Simulation summary

formula; symmetry; case; measured; method; remark; result
Mg2Zn3S2Se3; R3m; -; -; PBEsol; -; frequency of the lowest Γ-point optical mode (negative values denote imaginary frequencies) 35.55 cm⁻¹
cubic TiMnRhGe; F-43m; +1.6% biaxial (001) strain at constant perpendicular cell length; -; LDA; -; frequency of the lowest Γ-point optical mode (negative values denote imaginary frequencies) 204.0 cm⁻¹
KScS2; P-3m1; -; -; LDA; -; frequency of the lowest Γ-point optical mode (negative values denote imaginary frequencies) 110.7 cm⁻¹
D019 Ti3Sn; -; -; -; r2SCAN; -; frequency of the lowest Γ-point optical mode (negative values denote imaginary frequencies) 80.60 cm⁻¹
Fe2SiGe; P4/mmm; -; -; r2SCAN; -; frequency of the lowest Γ-point optical mode (negative values denote imaginary frequencies) 197.8 cm⁻¹
monoclinic ScAlCl6; C2; -; -; rVV10; -; frequency of the lowest Γ-point optical mode (negative values denote imaginary frequencies) 86.33 cm⁻¹
orthorhombic Ga2Al2N3As; Pmm2; -; -; PBEsol; -; frequency of the lowest Γ-point optical mode (negative values denote imaginary frequencies) 87.93 cm⁻¹
HfTi2N2; Immm; at 10 GPa; -; PET-OMat-S (machine-learned potential); -; frequency of the lowest Γ-point optical mode (negative values denote imaginary frequencies) 120.8 cm⁻¹
cubic Ta2MoIr; Fm-3m; fixed Ta2NbIr cell; -; PBEsol; -; frequency of the lowest Γ-point optical mode (negative values denote imaginary frequencies) 126.6 cm⁻¹
rhombohedral PbSnS2; R-3m; +0.5% (0001) biaxial strain; -; r2SCAN; -; frequency of the lowest Γ-point optical mode (negative values denote imaginary frequencies) -59.07 cm⁻¹
MoCuAl4; P4/mmm; -; -; MACE-MPA-0 (machine-learned potential); doubtful: it relaxed to a cell whose proportions differ from the given one's by over 8%; frequency of the lowest Γ-point optical mode (negative values denote imaginary frequencies) 132.3 cm⁻¹
orthorhombic Sc2InN3; Immm; under 15 GPa; -; PBEsol; -; "frequency of the lowest Γ-point optical mode (negative values denote imaginary frequencies) 155.4 cm⁻¹; isotropic average of the lattice thermal conductivity tensor at 300 K 23.80 W/(m K); average lattice thermal conductivity of the isotopically pure crystal at 300 K 23.83 W/(m K)"
rhombohedral MgSe (magnesium selenide); R3m; +3% [1-100] uniaxial strain, lateral dimensions fixed; "unstrained MgSe (phase not stated): refractive index = 2.42 (at 589 nm); unstrained MgSe (rock-salt, Fm-3m): electronic permittivity = 5.95"; PBEsol; -; "frequency of the lowest Γ-point optical mode (negative values denote imaginary frequencies) 49.25 cm⁻¹; mean electronic dielectric constant ε_∞ 4.769; polarization-averaged long-wavelength refractive index 2.184"
tetragonal BeCuAgGeTe4; I-4; -; -; PBEsol; -; frequency of the lowest Γ-point optical mode (negative values denote imaginary frequencies) 45.63 cm⁻¹
La2Rh3Ge; R-3m; -4.5% biaxial strain in the (0001) plane; -; r2SCAN; -; frequency of the lowest Γ-point optical mode (negative values denote imaginary frequencies) 61.49 cm⁻¹
In5GaSe3S3; P3m1; -; -; rVV10; -; frequency of the lowest Γ-point optical mode (negative values denote imaginary frequencies) 16.37 cm⁻¹
LuMoN3; Cmcm; -; -; r2SCAN; -; frequency of the lowest Γ-point optical mode (negative values denote imaginary frequencies) 88.20 cm⁻¹
trigonal InGa5P3Sb3; P3m1; -; -; r2SCAN; -; frequency of the lowest Γ-point optical mode (negative values denote imaginary frequencies) 28.13 cm⁻¹
monoclinic Ca3Sn2PbTe6; C2/m; +1% (001) biaxial strain; -; r2SCAN; -; frequency of the lowest Γ-point optical mode (negative values denote imaginary frequencies) -47.54 cm⁻¹
orthorhombic Ga (elemental gallium); Cmcm; -; -; r2SCAN; -; frequency of the lowest Γ-point optical mode (negative values denote imaginary frequencies) 51.18 cm⁻¹
B-tantalum(V) oxide; -; -1% (001) biaxial strain; unstrained Ta2O5 (phase not stated): electronic permittivity = 4.84 (from refractive index squared), refractive index = 2.28 (at 400 nm); r2SCAN; -; "frequency of the lowest Γ-point optical mode (negative values denote imaginary frequencies) 84.31 cm⁻¹; mean electronic dielectric constant ε_∞ 5.125; polarization-averaged long-wavelength refractive index 2.264"
monoclinic In3BP3As; Cm; -; -; MACE-MPA-0 (machine-learned potential); -; frequency of the lowest Γ-point optical mode (negative values denote imaginary frequencies) 44.82 cm⁻¹
orthorhombic Ta4ZrNbW2Co4; Amm2; +1.5% (001) biaxial strain; -; PBEsol; -; frequency of the lowest Γ-point optical mode (negative values denote imaginary frequencies) 80.42 cm⁻¹
FeRh2In; P4/mmm; at 3 GPa; -; HSE06; -; frequency of the lowest Γ-point optical mode (negative values denote imaginary frequencies) 136.9 cm⁻¹